[r2SCAN] Ti6Ga2C (Fm-3m), (111) surface, 18.7 Å film (remark: doubtful: it includes the strain energy of another functional's geometry): surface energy per unit area = 1.82 J/m^2
[PET-OMat-S (machine-learned potential)] VCr₂Mn₃ (P4/mmm, no. 123): compression modulus = 197 GPa
[v2-sregTM] Sc3AsS2 (P-3m1): computed bandgap = 0.00 eV
[HSE06] FeCo₄Pt, (101̄0) surface slab, ca. 10 Å thick, outermost cobalt exchanged for palladium: vacuum work function = 4.36 eV
[r²SCAN+rVV10] SrGe₂O₅ (P1̄, no. 2), Hᵢ[0] defect, 48-atom supercell: computed maximum bandgap in the neighbourhood of the Fermi energy = 3.179 eV, computed energy gap between occupied and unoccupied states = 0.000 eV
[r2SCAN] Sc₆IrAg₅ (010) surface (Cmmm, no. 65), film thickness 7.1 Å: DOS near E_F (about ±0.2 eV) = 0.878 states/eV per atom
[AM05] L12 NbRu₃, Lu_{Nb} defect, on 1 of 8 sublattice sites: DOS near E_F (about ±0.4 eV) = 1.179 states/eV per atom
[HSE06] Ru2Rh3CoAl6 (Fmmm) (remark: doubtful): DOS near E_F (about ±0.4 eV) = 0.192 states/eV per atom